| Formula | Space group | Functional | Remark | ΔE relative to the P-4m2 configuration [meV/atom] |
|---|---|---|---|---|
| monoclinic ordered InP<sub>0.25</sub>As<sub>0.25</sub>Sb<sub>0.5</sub> | C2 | vdW-DF2 | doubtful: it includes the strain energy of another functional's geometry | -3.448 |
| tetragonal As2 Ga4 N1 P1 | I-42m | GGA-PBEsol | - | -5.796 |
| orthorhombic ordered AlAs<sub>0.75</sub>Sb<sub>0.25</sub> | I2<sub>1</sub>2<sub>1</sub>2<sub>1</sub> | WC | - | -3.513 |
| monoclinic ordered Mg<sub>0.5</sub>Cd<sub>0.25</sub>Zn<sub>0.25</sub>Te | C2 | HSE | - | -2.531 |